{"formula": "wurtzite AlN", "sg": "P63mc", "case": "Mg on Al's site next to Mg on Al's site, charge -1, spin 1/2, about Cs symmetry, nucleus: Al with 4 N at 1.85 to 1.90 Å, 2.95 Å from the atom with the most spin", "xc": "PBEsol on HSE06 geometries", "²⁷Al CQ [MHz]": -3.81, "local spin population from Voronoi analysis [electrons]": -0.003}